Formula, Symmetry, Method, Remark, Result, measured
BaCdSiTe4, Ama2, HSE06 hybrid DFT, -, calculated bandgap 1.63 eV, -
tetragonal Zn₁₄CuTlS₁₆, No. 115, r2SCANh, -, total magnetic moment per atom 0.00 μB per atom, -
trigonal RhPr₃Te₄, No. 145, r2SCAN+rVV10, -, volume per atom 28.6 A^3/atom, -
orthorhombic Gd₃SiON₃H₂ (350) surface, No. 36, r2SCAN meta-GGA, -, surface energy 1.06 J/m^2, -
tetragonal HfAlAgSe₄ (001) surface, No. 91, r2SCAN meta-GGA, -, surface energy 0.43 J/m^2, -
monoclinic AlVP₄O₁₄ (001) surface, No. 4, r2SCAN+rVV10, a learned potential puts a cut that couldn't be used 0.16 J/m² lower, semilocal ionization energy 9.15 eV; EA (semi-local DFT) 7.76 eV, -
rutile RuO₂, -, r2SCAN meta-GGA, -, crystallographic density Dx 7.02 g/cm^3; D(EF) 0.37 per eV per atom, density = 6.97 g/cm³ (rutile)
tetragonal Cu₃AsS₄, -, HSE06+D3, -, total magnetic moment per atom 0.00 μB per atom, -
tetragonal Al₈ZnPt₅Ni₅Ti, No. 119, DFT (PBEsol), -, shear modulus G 43 GPa; Young's modulus (Y) 120 GPa, -
tetragonal ZnCs₂GeSe₄, No. 121, HSE06+D3, -, volume per atom 29.2 A^3/atom, -
TaMoO4, Cmmm, r2SCAN+U, -, crystallographic density Dx 7.87 g/cm^3; formation energy with respect to competing phases 30 meV atom⁻¹, -
BaSc2IrGe, P4/nmm, r2SCAN meta-GGA, -, volume per atom 27.4 A^3/atom, -
trigonal Nb₆Li₅RbO₁₂, No. 147, r2SCAN meta-GGA, -, calculated bandgap 0.94 eV, -
cubic BaSe₂ (201) surface, No. 205, r2SCAN+rVV10, -, surface energy 0.43 J/m^2, -
trigonal HfTe₂, No. 165, optB86b-vdW, -, volume per atom 31.7 A^3/atom, -
Sc8WN10, C2/m, DFT-LDA, -, total magnetic moment per atom 0.00 μB per atom, -